At the LAK level, Pt<sub>2</sub>Co<sub>2</sub>GeSi<sub>3</sub> (space group Pm, monoclinic) shows a calculated band gap of 0.00 eV.

According to HSE06@PBE, HfSiC<sub>2</sub> (space group P6<sub>3</sub>mc, hexagonal) (+1.5% biaxial strain in the (0001) plane, other dimensions held) has a calculated band gap of 1.94 eV.